Computed values

Within r²SCAN, the (20$\bar{1}$) Ca$_{2}$Mn$_{2}$C$_{3}$ surface in C2/m is found to have a specific surface energy of 0.95 J m⁻².
Within r²SCAN+rVV10, the (0001) surface of Pb2SbF in R-3m is found to have a specific surface energy of 0.35 J m⁻².
the (110) TiVZn$_{6}$ surface in Fm$\bar{3}$m was studied in r²SCAN, where its specific surface energy equals 1.63 J m⁻².
the (11$\bar{2}$1) Ti$_{2}$Fe$_{3}$Al surface in P6$_{3}$/mmc was studied in r²SCAN, where its specific surface energy equals 2.50 J m⁻².
Within r²SCAN+D4, the (101) Nb$_{2}$VS$_{9}$ surface in P2$_{1}$/m is found to have a specific surface energy of 0.32 J m⁻².
Within r²SCAN, the (0001) Ti$_{2}$NiB$_{3}$ surface in R$\bar{3}$m (non-spin-polarized) is found to have a specific surface energy of 1.60 J m⁻².
the (0001) ScGaAl$_{2}$O$_{6}$ surface in R3 was studied in r²SCAN, where its specific surface energy equals 1.45 J m⁻².
The (21-31) surface of Hf3O in R-3c was studied in PBEsol, where its specific surface energy equals 2.21 J m⁻².
Within r²SCAN, the (01$\bar{1}$2) delafossite silver aluminate surface in R$\bar{3}$m is found to have a specific surface energy of 0.99 J m⁻².
Within r²SCAN, the (100) MnPdPt surface in Pnma is found to have a specific surface energy of 1.81 J m⁻².
the (031) Ba$_{2}$LaF$_{7}$ surface in Immm (different surface termination) was studied in r²SCAN, where its specific surface energy equals 0.57 J m⁻².
The (021) surface of FeWBr3Cl3 in Pmma was studied in r²SCAN+U+rVV10 (remark: perhaps lowered by a distortion), where its specific surface energy equals 0.12 J m⁻².
Within r²SCAN, the (100) Mn$_{2}$RhO$_{6}$ surface in P4$_{2}$/mnm is found to have a specific surface energy of 1.61 J m⁻².
Within r²SCAN, the (131) rubidium fluoride surface in Cmcm (remark: perhaps lowered by a distortion) is found to have a specific surface energy of 0.27 J m⁻².
the (0001) CsRb$_{2}$TlAt$_{4}$ surface in R$\bar{3}$m was studied in r²SCAN+rVV10, where its specific surface energy equals 0.22 J m⁻².
Within r²SCAN+D4, the (021) La$_{4}$SbO$_{4}$I surface in P$\bar{1}$ is found to have a specific surface energy of 0.75 J m⁻².
the (211) FeIr$_{3}$ surface in I$\bar{4}$3m was studied in r²SCAN, where its specific surface energy equals 2.63 J m⁻².
The (01-13) surface of Na2In3Bi3 in P3m1 was studied in r²SCAN, where its specific surface energy equals 0.38 J m⁻².
the (001) BaSbSe$_{2}$S surface in P2$_{1}$/c was studied in r²SCAN+rVV10, where its specific surface energy equals 0.21 J m⁻².
the (101) MgAl$_{2}$Se$_{4}$ surface in I$\bar{4}$ was studied in r²SCAN+rVV10 (remark: may be polar), where its specific surface energy equals 0.68 J m⁻².
the (011) low-cristobalite aluminium phosphate surface in C222$_{1}$ was studied in r²SCAN, where its specific surface energy equals 1.30 J m⁻².
Within r²SCAN, the (0001) NiIrSn surface in P6$_{3}$/mmc (non-spin-polarized) is found to have a specific surface energy of 0.89 J m⁻².
the (10$\bar{1}$) TiVPd$_{2}$Si$_{2}$ surface in P2$_{1}$/m was studied in r²SCAN, where its specific surface energy equals 2.14 J m⁻².
Within r²SCAN, the (100) Mn$_{6}$RhAl surface in Amm2 is found to have a specific surface energy of 1.68 J m⁻².
Within r²SCAN+rVV10, the (010) surface of C42H22O2N6S8 in P-1 is found to have a specific surface energy of 0.18 J m⁻².
Within r²SCAN, the (312) MoSi surface in P2$_{1}$3 is found to have a specific surface energy of 2.47 J m⁻².
Within r²SCAN, the (211) CoGa$_{4}$Al surface in I4/mcm (non-spin-polarized) is found to have a specific surface energy of 1.06 J m⁻².
the (110) MnBe$_{2}$ surface in Fd$\bar{3}$m was studied in r²SCAN, where its specific surface energy equals 2.78 J m⁻².
Within r²SCAN+rVV10, the (001) vanadium(V) oxide surface in C2/m is found to have a specific surface energy of 0.11 J m⁻².
Within r²SCAN, the (100) surface of Heusler TiMnCo2 in Fm-3m is found to have a specific surface energy of 2.74 J m⁻².
Within r²SCAN+rVV10, the (01-11) surface of Th2COTe in P3m1 (remark: may be polar) is found to have a specific surface energy of 1.02 J m⁻².
Within r²SCAN, the (100) surface of Ca6Pt5RhF24 in P-1 is found to have a specific surface energy of 0.48 J m⁻².